First-principles data

With r2SCAN with a full core hole, we obtain for an O atom (neighbours Ga at 1.87 Å (which has 4 O), Ga at 1.87 Å (4 O), Ga at 2.07 Å (3 O); 3.14 Å from the defect) at an O vacancy (charge 0; the missing O was bonded to 3 Ga; nearest metals Ga at 1.4 Å, Ga at 1.5 Å, Ga at 2.8 Å, Ga at 3.4 Å and Ga at 3.6 Å) in amorphous oxide of Ga and Zn in the atomic ratio 2:1 (remark: such values missed their lab check; a learned potential made the glass; includes a lasting rearrangement of the glass) an O K-edge absorption onset shift relative to the same atom without the defect of -0.73 eV and an O K-edge XAS centroid shift vs. the same atom in the defect-free structure of -0.05 eV.
With r2SCAN ΔSCF on r2SCAN+rVV10 geometries, we obtain for a C atom (bonded to 3 H and Hf) of intact adsorbed HfCp2Me2 on dried amorphous SiO2 substrate with exposed, strained silicon sites and 1.4 × 10¹⁴ free OH groups per cm² (adsorbate coverage of 0.69 per nm²) (remark: not checked against measurements; one small patch, and a learned potential made the glass; the surface is metastable, as it has a lower form; partly dissociated, with a bond stretched by over 18%; at best metastable, as a reacted form is lower) a core-level C 1s binding-energy shift (relative to C bonded to 3 H and Hf in gaseous HfCp2Me2) of 1.57 eV, an initial-state part of the C 1s shift (relative to C bonded to 3 H and Hf in gaseous HfCp2Me2) of 2.13 eV and a final-state (screening) part of the C 1s shift (relative to C bonded to 3 H and Hf in gaseous HfCp2Me2) of -0.56 eV.
Calculations on a Ga atom (bonded to 5 O; 3.25 Å from the defect) at interstitial H (charge -1; as H on metal; nearest metals Ga at 1.6 Å, Zn at 2.2 Å, Zn at 2.8 Å, Ga at 2.9 Å and Ga at 3.0 Å) in amorphous oxide of Ga and Zn in the atomic ratio 5:1 with LAK on r2SCAN geometries (remark: such values missed their lab check; a learned potential made the glass; usually not the lowest form at this charge) yield a quadrupole interaction constant C_Q of the ⁷¹Ga nucleus of 20.4 MHz.
Calculations on substitutional Si on the As site at the As core of the undissociated 60° dislocation in cubic GaAs (#216) (Burgers vector 1/2⟨110⟩, line along ⟨110⟩, glide plane (111), core structure: glide set, with a 5/7 ring and a single period, one defect per 16.0 Å of line) with HSE06 on r2SCAN geometries (remark: not checked against measurements; includes the potential of a charged line, which depends on the cell) yield a core-site defect level (+1/-1) above bulk Ev of 0.95 eV.
With rev-vdW-DF2, we obtain for the band of the Hf-Cl stretch of Cl bonded to Hf (mixed with the wag of NH2 bonded to Si; the higher in wavenumber of 2 such; 2 modes per cell) at the reacting site after the step N-H* + HfCl4 → N-HfCl3* + HCl on β-Si3N4(10-10) with 4.5 NH2 and 4.5 NH per nm² (1.3 nm² cell) (remark: such values missed their lab check in r2SCAN+rVV10; the product may have lower forms; less sure, as it couples to atoms that were held) a harmonic vibrational frequency (intensity-weighted average) of 374 1/cm.
Calculations on a free-standing (100) slab, 2.9 nm thick, of cubic AuAl2 (#225) (19 atomic planes thick, aluminum outermost on each side) with RPBE on rescaled r2SCAN geometries yield a density of states at the Fermi level of 0.383 states/(eV atom).
Calculations on the reaction Fe(hfac)* + 2 F* → Fe vacancy + FeF2(hfac)(g) at a top Fe atom (originally bonded to 5 F) on FeF3(01-12) surface at its five-coordinated site (periodic surface cell, 1.33 nm² in area) with r2SCAN+rVV10 (remark: not checked against measurements) yield an energy required for desorption of the etch product of 4.98 eV.
Calculations on a surface Ga atom (bonded to 3 N, and to F of the adsorbate; 0.1 Å below the adsorbate-free surface's top heavy atom; one of 2 alike) beside the adsorbed product of the step WF6 → WF5* + F* on pristine GaN (10-10) facet (adsorbate coverage of 1.01 per nm²) with r2SCAN+rVV10 (remark: the product may have lower forms) yield a smallest bond length d(Ga–N) of 1.82 Å, a d_max(Ga–N) of 1.94 Å and a Ga(surface)-F(adsorbate) bond distance of 2.01 Å.
Calculations on aluminum in an interstitial position (Al_i) in 4H-SiC (#186) (4H, q = +1, without phonon-carrier scattering, n_def = 1×10²⁰ cm⁻³) with r2SCAN + T-matrix and Boltzmann transport (remark: this method missed its lab check on dopants that give free carriers; the defect's scattering is probably a little low) yield a mode-averaged phonon-defect scattering rate at 2 THz with only the interatomic force constants (IFCs) perturbed of 0.21 ns⁻¹, a mode-averaged phonon-defect scattering rate at 3 THz with only the interatomic force constants (IFCs) perturbed of 1.2 ns⁻¹, a mode-averaged phonon-defect scattering rate at 4 THz with only the interatomic force constants (IFCs) perturbed of 4.4 ns⁻¹, a mode-averaged phonon-defect scattering rate at 6 THz with only the interatomic force constants (IFCs) perturbed of 55 ns⁻¹, a mode-averaged phonon-defect scattering rate at 8 THz with only the interatomic force constants (IFCs) perturbed of 120 ns⁻¹ and a mode-averaged phonon-defect scattering rate at 12 THz with only the interatomic force constants (IFCs) perturbed of 180 ns⁻¹.
Calculations on a single Ag adatom at a close-packed step of Pt(100) with RPBE yield a step-foot site energy referenced to the terrace of -0.097 eV.
With HSE06 on r2SCAN geometries, we obtain for an O atom (bonded to 4 Zn; 3.13 Å from the defect) at an O vacancy holding two H (charge 0; as two H on metals; the missing O was bonded to 2 Ga and 1 Zn; nearest metals Ga at 1.8 Å, Zn at 2.0 Å, Zn at 3.0 Å, Zn at 3.1 Å and Ga at 3.2 Å) in amorphous Ga-Zn oxide (Ga:Zn = 1:1) (remark: such values missed their lab check; a learned potential made the glass; includes a lasting rearrangement of the glass) a ¹⁷O quadrupolar coupling constant C_Q of -2.53 MHz.
With harmonic transition-state theory on RPBE//rev-vdW-DF2, we obtain for the reaction HCOOH* → CHOH* + O* on Ru(10-15) precovered with 1.8 PhEt per nm² (1.69 nm² cell, PhEt: ethylbenzene) (remark: an adsorbed state may be short-lived) a log₁₀ of the forward rate constant kf (s⁻¹) at 200 °C of 3.0, a log₁₀ of the forward rate constant kf (s⁻¹) at 300 °C of 4.6 and a log₁₀ of the forward rate constant kf (s⁻¹) at 400 °C of 5.8.